c-boron nitride, (Va_B–C_N) defect complex, charge -1, spin 1/2, about Cs symmetry, nucleus: B with 4 N at 1.50 to 1.58 Å, 1.5 Å from the atom with the most spin, mean of 2 alike
functional: PBEsol on HSE06 geometries
a_iso(¹¹B): -9.39 MHz
¹¹B anisotropic hyperfine constant b (A∥ = a + 2b): 1.60 MHz
¹¹B quadrupolar coupling constant C_Q: -0.67 MHz
spin density integrated over the atom's Voronoi cell: -0.001 electrons